| Formula | System | Functional | Remark | Quadrupolar coupling constant of ⁹¹Zr [MHz] | Atomic spin population (Voronoi partitioning) [electrons] |
|---|---|---|---|---|---|
| monoclinic ZrO2 | Cl_O-Mg_Zr associate, charge 0, spin 1/2, on the O site with 3 Zr at a mean 2.09 Å, about C1 symmetry, nucleus: Zr with 7 O at 2.09 to 2.21 Å and 1 Cl at 3.26 Å, 2.14 Å from the atom with the most spin | DD-PBE0 on HSE06 geometries | this charge is never the stable one | -35.3 | -0.013 |